{"compound": "CaMnAsH", "space_group": "P4/nmm", "method": "DFT-PBEsol", "bulk modulus [GPa]": 73}
{"compound": "WSTe", "space_group": "No. 10", "method": "r²SCAN+SOC", "density of states within about 0.2 eV of the Fermi level [states/eV per atom]": 0.320}
{"compound": "chlorine", "space_group": "No. 64", "system": "at a pressure of 6 GPa", "method": "G0W0+BSE", "binding energy of the lowest direct exciton [eV]": 1.661, "energy of the lowest bright exciton [eV]": 5.144, "refractive index at 589 nm with excitons": 2.077}
{"compound": "PtAuBi2", "space_group": "No. 164", "method": "DFT-HSE06", "formation energy [eV/atom]": -0.25}
{"compound": "InAsF6", "space_group": "R-3", "method": "DFT-HSE06", "volume [Å³/atom]": 16.5}
{"compound": "V6Zn2N", "space_group": "No. 123", "method": "DFT (LDA)", "density of states within about 0.2 eV of the Fermi level [states/eV per atom]": 0.901}
{"compound": "Ir2In5", "space_group": "No. 15", "method": "DFT (LDA)", "density of states within about 0.4 eV of the Fermi level [states/eV per atom]": 0.296}
{"compound": "O", "space_group": "C2/m", "system": "at 4.5 GPa", "method": "TASK", "electron effective mass [m_e]": 1.38}